Calculations on MoRh2Al3 (space group P4/mmm) with hybrid DFT (HSE06) yield a bulk modulus K of 205 GPa.

Calculations on Hg2Mg4S3Se3 (space group P3m1) with SOGGA yield a bulk modulus K of 54 GPa.

Calculations on Zr3Zn (space group Pm-3m) with hybrid DFT (HSE06) yield a bulk modulus K of 96 GPa.

With hybrid DFT (HSE06), we obtain for TiRu2 (space group Fd-3m) a bulk modulus K of 259 GPa.

Calculations on Ca4AsPO (space group I4mm) with DFT (PBEsol) yield a bulk modulus K of 62 GPa.

With DFT (PBEsol), we obtain for NaScOsH6 (space group F-43m) a bulk modulus K of 80 GPa.

Calculations on cubic BaNbO3 (at 15 GPa) with DFT (r2SCAN) yield a bulk modulus K of 250 GPa.

Calculations on ordered Mg0.5Zn0.5Y2ScN (space group I4/mmm) with DFT (PBEsol) yield a bulk modulus K of 88 GPa.